Within DFT-r2SCAN, Fe6IrRhTi8 in I4/mmm (remark: doubtful) is found to have a bulk elastic modulus of 124 GPa. BeCdHg4Zn2Te8 in Cm was studied in DFT-r2SCAN, where its average of the 4 shortest interatomic distances from the Be site equals 2.544 Å.